DFT results

InGaP2 (indium gallium phosphide) (R-3m, No. 166), (11-20) slab, 9.9 Å thin film | HSE06 | electron affinity 3.94 eV